Calculated properties

[r2SCAN+rVV10] free-standing Hf0.5Zr0.5O2 slab (parent phase: polar orthorhombic Pca21, orientation: (111), cation layers: 3), adsorbed OH⁻/H⁺ pairs at 1 per 45 Å² (anion on the positive face, cation on the negative), alternately stacked Hf and Zr planes, polar direction parallel to c (remark: not checked against measurements): ⟨q_Bader⟩ of cations in cation layer 1 (numbered from the surface that P points to) = 2.65 e, ⟨q_Bader⟩ of cations in cation layer 2 (numbered from the surface that P points to) = 2.67 e, ⟨q_Bader⟩ of cations in cation layer 3 (numbered from the surface that P points to) = 2.65 e
[r2SCAN+rVV10] free-standing ZrO2 slab (parent phase: polar orthorhombic Pca21, orientation: (001), cation layers: 8), bulk polarization along c, both surfaces with 2 H2O adsorbed apiece per 27 Å² cell, surface polarity assigned as cleaved (remark: not checked against measurements; the film left that phase as it relaxed, and what it became depends on the search): ⟨q_Bader⟩ of cations in cation layer 1 (numbered from the surface that P points to) = 2.70 e, ⟨q_Bader⟩ of cations in cation layer 2 (numbered from the surface that P points to) = 2.68 e, ⟨q_Bader⟩ of cations in cation layer 3 (numbered from the surface that P points to) = 2.67 e, ⟨q_Bader⟩ of cations in cation layer 4 (numbered from the surface that P points to) = 2.67 e, ⟨q_Bader⟩ of cations in cation layer 5 (numbered from the surface that P points to) = 2.67 e, ⟨q_Bader⟩ of cations in cation layer 6 (numbered from the surface that P points to) = 2.67 e
[r2SCAN+rVV10] unsupported 6-cation-layer HfO2 (100) slab cleaved from the antipolar Pbca phase, hkl in the 10.0 × 5.2 × 5.0 Å cell setting, O → 2 F substitution at a coverage of 1 per 26 Å² on each surface (remark: not checked against measurements): mean QTAIM charge of the cations in cation plane 1 from the surface (top and bottom averaged) = 2.65 e, mean QTAIM charge of the cations in cation plane 2 from the surface (top and bottom averaged) = 2.66 e, mean QTAIM charge of the cations in cation plane 3 from the surface (top and bottom averaged) = 2.66 e